At the r²SCAN+rVV10 level, triclinic Dy(IO₃)₃·2H₂O (space group #2) shows a formation energy of -1.12 eV/atom.
At the r2SCAN meta-GGA level, BaAu (space group Cmcm) shows a formation energy of -0.79 eV/atom.
According to r²SCAN+rVV10, RuSiON5H12F7 (space group Pc) has a formation energy of -1.35 eV/atom.
At the r2SCAN meta-GGA level, Pd5Pt6In (space group Immm) shows a formation energy of -0.18 eV/atom.
According to r2SCAN meta-GGA, tetragonal EuNi₉Ge₄ (europium nickel germanide) (space group #140) has a formation energy of -0.35 eV/atom.
At the r2SCAN meta-GGA level, orthorhombic Pr₃ReO₇ (praseodymium rhenium oxide) (space group #63) shows a formation energy of -3.04 eV/atom.
At the r²SCAN+rVV10 level, triclinic C₁₀H₁₄Cl₂N₈O₃ (space group #2) shows a formation energy of -0.33 eV/atom.
At the r2SCAN meta-GGA level, monoclinic Th₂Te₃O₁₁ (space group #14) shows a formation energy of -2.24 eV/atom.